First-principles data

Task: estimate the CCSD(T)//ωB97X-D3(BJ) result for dissociative electron ionisation of an isolated MgH(NH2) molecule giving neutral Mg(NH2), H⁺ and 2 outgoing electrons (remark: not checked against measurements).
Answer: 0 K thermochemical threshold energy 16.59 eV

Task: estimate the rev-vdW-DF2 result for the reaction W(N(CH3)2)* → W* + N(CH3)2* on Si-terminated tetragonal WSi2(112) (remark: this method puts whole depositions too far uphill).
Answer: reaction energy for separately adsorbed reactants and products 0.63 eV